Calculated properties

HfO2 [Pca21], F on O's site next to Ti on Hf's site, charge 0, spin 1/2, on the O site with 3 Hf at a mean 2.10 Å, about C1 symmetry, nucleus: O with 1 Ti at 2.10 Å and 3 Hf at 2.12 to 2.23 Å, 2.1 Å from the atom with the most spin by DD-PBE0 on HSE06 geometries (remark: the electron may be partly the host's own) → ¹⁷O hyperfine coupling (A_xx + A_yy + A_zz)/3 2.70 MHz, ¹⁷O dipolar hyperfine coupling T (A∥ = a_iso + 2T) -2.19 MHz, e²qQ/h for ¹⁷O -1.00 MHz, N↑ − N↓ in the atom's Voronoi cell 0.017 electrons
corundum (Al2O3), technetium on the aluminum site (Tc_Al), charge +3, spin 1/2, about C1 symmetry, nucleus: O with 3 Al at 1.91 to 2.12 Å and 1 Tc at 1.95 Å, 1.95 Å from the atom with the most spin by HSE → ¹⁷O hyperfine coupling (A_xx + A_yy + A_zz)/3 1.00 MHz, ¹⁷O dipolar hyperfine coupling T (A∥ = a_iso + 2T) -5.18 MHz, e²qQ/h for ¹⁷O -2.93 MHz, EFG asymmetry parameter η 0.86, N↑ − N↓ in the atom's Voronoi cell 0.024 electrons, N_p↑ − N_p↓ in the atom's PAW sphere 0.010 electrons
monoclinic ZrO2 [P21/c, monoclinic], yttrium–yttrium complex (Y_Zr–Y_Zr), charge -1, spin 1/2, about C1 symmetry, nucleus: O with 3 Zr at 2.06 to 2.17 Å, 2.69 Å from the atom with the most spin by r2SCAN on HSE06 geometries (remark: this charge is never the stable one; in a test radical the isotropic part was over 25% off the all-electron value) → ¹⁷O hyperfine coupling (A_xx + A_yy + A_zz)/3 -18.3 MHz, ¹⁷O dipolar hyperfine coupling T (A∥ = a_iso + 2T) -16.2 MHz